r2SCAN+rVV10 gives C15H12Cl2N2O3 [Cc] an electron effective mass along b of 1.0 mₑ, a me* (2° from a*) of 2.6 mₑ and an electron effective mass at 2° from the c axis of 49 mₑ.
r2SCAN+rVV10 predicts that Pb2TlNaCl6 [#146] has a me* in the ab plane of 1.5 mₑ and an effective mass of electrons along the crystallographic c axis of 1.8 mₑ.
r²SCAN gives TaTiSbO6 [#163] a me* in the ab plane of 1.2 mₑ and an effective mass of electrons along the crystallographic c axis of 0.67 mₑ.
r2SCAN+rVV10 gives K2Tl3InBr6 [C2/m] an electron effective mass along b of 0.30 mₑ, an effective mass of electrons along the crystallographic c axis of 0.31 mₑ and an electron effective mass m* parallel to the reciprocal axis a* of 1.4 mₑ.
r2SCAN+rVV10 predicts that C8H22N2O7 [P21] has an effective mass of electrons along the crystallographic a axis of 6.2 mₑ, an out-of-plane (⊥ ab) electron effective mass m* of 24 mₑ and an electron effective mass along b of 49 mₑ.
r²SCAN gives Na2(H2SeO3)(SeO4)·H2O [Cmc21] an effective mass of electrons along the crystallographic c axis of 1.4 mₑ, an electron effective mass along b of 2.9 mₑ and an effective mass of electrons along the crystallographic a axis of 4.5 mₑ.
r2SCAN+rVV10 gives BaRe2O8 [P-3m1] a me* in the ab plane of 1.5 mₑ and an effective mass of electrons along the crystallographic c axis of 2.2 mₑ.
r²SCAN gives TlYC2O6 [#15] a me* (11° from a*) of 1.1 mₑ, an electron effective mass along b of 1.7 mₑ and an electron effective mass at 11° from the c axis of 5.5 mₑ.
r2SCAN+rVV10 predicts that V2Ba3Se8 [#166] has a me* in the ab plane of 2.5 mₑ and an effective mass of electrons along the crystallographic c axis of 2.5 mₑ.
r2SCAN+rVV10 predicts that C18H34N4NiO14 [#2] has an electron effective mass along b of 3.6 mₑ.
r²SCAN gives KNH2SO3 [Pbcm] an effective mass of electrons along the crystallographic c axis of 0.51 mₑ, an electron effective mass along b of 0.56 mₑ and an effective mass of electrons along the crystallographic a axis of 0.56 mₑ.
r2SCAN+rVV10 gives Ag2CO2Br2 [C2/m] a me* at 2° from the ab-plane normal of 0.68 mₑ and an electron mass transverse to that direction of 0.44 mₑ.
r2SCAN+rVV10 predicts that C12H16N2NiO8 [P-1] has a me* at 17° from the ab-plane normal of 6.7 mₑ, a me* at 20° from a of 18 mₑ and an effective electron mass along a direction 13° from [010] of 28 mₑ.
r2SCAN+rVV10 gives VP2H8Br6 [#87] a me* in the ab plane of 3.8 mₑ and an effective mass of electrons along the crystallographic c axis of 2.8 mₑ.
r2SCAN+U predicts that apatite-type Mn3Ba5O12F has an effective mass of electrons along the crystallographic c axis of 6.2 mₑ.
r²SCAN predicts that Sr2KIO6 [#14] has an electron effective mass along b of 0.60 mₑ, a me* at 4° from a of 0.70 mₑ and a me* at 4° from the ab-plane normal of 0.75 mₑ.